Simulation summary

crystal & system & theory & remark & result \\
\hline
Mo(110) surface with a 1/2 ML (2×1) oxygen overlayer in threefold sites & C atom (bonded to 2 H, C and I) of intact adsorbed EtI, surface concentration Γ = 0.89 nm⁻² & PBEsol ΔSCF on r2SCAN+rVV10 geometries & its lab check passed, but had no case like this & C 1s BE (vs. E$_F$, one-point calibration to experiment) 284.65 eV \\
Si(100)-(2×1), with one H on each dimer atom & C atom (in CO; bonded to O, and to 2 Si of the surface) of reacted CO (inserted into a surface Si-Si bond), coverage 0.85 per nm² & r2SCAN ΔSCF on r2SCAN+rVV10 geometries & other products may be lower; less sure, as electrons probably drifted into a level that the hole pulls down & C 1s core-level binding energy (CLBE, from the surface's pre-adsorption vacuum level, aligned to one measured peak) 290.20 eV \\
α-cristobalite SiO$_2$ (101) with silanol number α$_{OH}$ = 4.9 nm⁻² (single silanols) & C atom (in C2H6O2Si; bonded to 3 H and O; one of 2 alike) of the adsorbed product of the step O-Si(nPr)(OMe)2* + H → O-Si(OMe)2* + C3H8 (earlier: Si(nPr)(OMe)3 binds at O-H and loses OMe as MeOH), surface concentration Γ = 0.61 nm⁻² & PBEsol ΔSCF on r2SCAN+rVV10 geometries & its lab check passed, but had no case like this; the product may have lower forms & C 1s core-level binding energy (CLBE, from the surface's pre-adsorption vacuum level, aligned to one measured peak) 292.31 eV \\
clean α-Al$_2$O$_3$(0001) & C atom (in C2H5; bonded to 3 H and C; one of 2 alike) of reacted AlEt3 (split into C2H5Al (on O) and 2 × C2H5 (on Al)), surface concentration Γ = 0.73 nm⁻² & r2SCAN ΔSCF on r2SCAN+rVV10 geometries & its lab check passed, but had no case like this; other products may be lower & C 1s core-level binding energy (CLBE, from the surface's pre-adsorption vacuum level, aligned to one measured peak) 288.70 eV \\
bare Ru(0001) & C atom (bonded to H and 2 C, and to Ru of the surface; one of 3 alike) of intact adsorbed aniline, coverage 0.99 per nm² & RPBE ΔSCF on r2SCAN+rVV10 geometries & its lab check passed, but had no case like this & C 1s BE (vs. E$_F$, one-point calibration to experiment) 284.55 eV \\
HfO$_2$(-111) (monoclinic, hydroxylated, 2.3 terminal OH nm⁻² + 2.3 bridging OH nm⁻²) & C atom (in C6H17HfN2; bonded to 3 H and N; one of 2 alike) of the adsorbed product of the step O-Hf(NEtMe)3* → O-HfH(NEtMe)2* + MeN=CHMe (earlier: Hf(NEtMe)4 binds at O-H and loses NEtMe as HNEtMe), surface concentration Γ = 0.76 nm⁻² & r2SCAN ΔSCF on r2SCAN+rVV10 geometries & its lab check passed, but had no case like this; the product may have lower forms & C 1s core-level binding energy (CLBE, from the surface's pre-adsorption vacuum level, aligned to one measured peak) 290.54 eV \\
Ir(111), with a quarter layer of O in fcc hollows (2×2) & C atom (bonded to 2 H, C and Al; one of 3 alike) of intact adsorbed AlEt3, coverage 0.98 per nm² & RPBE ΔSCF on r2SCAN+rVV10 geometries & its lab check passed, but had no case like this; at best metastable, as a reacted form is lower & C 1s BE (vs. E$_F$, one-point calibration to experiment) 282.66 eV \\
bare W(110) & C atom (bonded to H and 2 O, and to W of the surface) of intact adsorbed HCOOH, coverage 0.88 per nm² & r2SCAN ΔSCF on r2SCAN+rVV10 geometries & its lab check passed, but had no case like this & C 1s BE (vs. E$_F$, one-point calibration to experiment) 286.36 eV \\